{"compound": "manganese(II) iodide", "space_group": "C2/m, monoclinic", "system": "under uniaxial strain of +1.2% in the [010] direction", "method": "LDA", "net magnetization [Bohr magnetons per atom]": 0.00}
{"compound": "Mn2NiAuSb2", "space_group": "R3m, rhombohedral", "system": "under 4 GPa pressure", "method": "GGA-PBEsol", "net magnetization [Bohr magnetons per atom]": 1.47}
{"compound": "Pt2Ni5", "space_group": "R-3m, rhombohedral", "system": "spin-polarized, FM", "method": "GGA-PBEsol", "net magnetization [Bohr magnetons per atom]": 0.53}
{"compound": "Co5Rh", "space_group": "Pmm2", "method": "LDA", "net magnetization [Bohr magnetons per atom]": 1.42}
{"compound": "Cs2LiCoF6", "space_group": "R-3m, rhombohedral", "system": "under biaxial strain of +2% in the (0001) plane", "method": "GGA-PBE", "net magnetization [Bohr magnetons per atom]": 0.40}
{"compound": "cubic cobalt(II,III) oxide", "system": "under 1.5 GPa pressure", "method": "optB88-vdW", "net magnetization [Bohr magnetons per atom]": 0.00}
{"compound": "HfTiVN3", "space_group": "C2/m", "method": "LDA (VWN)", "net magnetization [Bohr magnetons per atom]": 0.00}
{"compound": "Sr2MnBiO6", "space_group": "Fm-3m, cubic", "method": "GGA-PBEsol", "net magnetization [Bohr magnetons per atom]": 0.33}
{"compound": "tetragonal iron telluride", "method": "r2SCAN+rVV10", "net magnetization [Bohr magnetons per atom]": 1.23}
{"compound": "Sr2RuPbO6", "space_group": "I4/m, tetragonal", "system": "in the Sr2RuSnO6 lattice", "method": "GGA-PBE", "net magnetization [Bohr magnetons per atom]": 0.22}
{"compound": "Co8Si3Ge", "space_group": "Pm", "system": "spins ferromagnetic", "method": "GGA-PBEsol", "net magnetization [Bohr magnetons per atom]": 0.23}
{"compound": "FeCo3", "space_group": "P4/mmm", "method": "GGA-PBEsol", "net magnetization [Bohr magnetons per atom]": 1.81}